Simulation summary

At the GGA-PBEsol level, ordered Sr₀.₅Ca₀.₅O (P6̄m2) (+2% uniaxial strain along [1-100]) shows a volume of 15 Å³ per atom. At the PET-OMat-S (machine-learned potential) level, ordered Sn₀.₇₅Ge₀.₂₅O₂ (C2/m) (-1.5% biaxial strain in the (001) plane) shows a volume of 12 Å³ per atom. According to PET-MAD-S 1.6 (machine-learned potential), BaCaTi2O6 (P4/mmm) (at 3 GPa) has a volume of 12 Å³ per atom. According to GGA-PBE, TbNiGe3 (Cmmm) has a volume of 18 Å³ per atom.